| compound | case | theory | remark | adsorption energy, defined as E(adsorbate/surface) − E(surface) − E(free adsorbate) [eV] |
|---|---|---|---|---|
| CF₄ on chlorinated r-TiO₂(110) with terminal and bridging Cl densities of 2.6 and 2.6 nm⁻² | molecular adsorption, coverage 0.87 nm⁻² | ωB97M-V//r2SCAN+rVV10 | not checked against measurements; depends on the slab's thickness | -0.49 |
| H₂S adsorbed on fluorinated bixbyite Y₂O₃(111) with 9.3 F per nm² | molecular adsorption, coverage 0.52 nm⁻² | HSE06-D3//r2SCAN+rVV10 | not checked against measurements; one of several forms of this termination; at best metastable, as a reacted form is lower in r2SCAN+rVV10 | -0.56 |
| AlEt3 adsorbed on hydroxylated wurtzite ZnO(10-10), with 3.0 terminal OH, 3.0 bridging OH and 3.0 H2O per nm² | coverage 0.75 per nm², intact | ωB97M-V//r2SCAN+rVV10 | not checked against measurements; counts from the monomer, though the vapour can be largely dimers; a bond of the surface opens | -1.81 |
| 1,2,4-triazole adsorbed on Ru(0001), with a full layer of H in fcc hollows | molecular adsorption, coverage 0.99 nm⁻² | vdW-DF2 | not checked against measurements | -0.35 |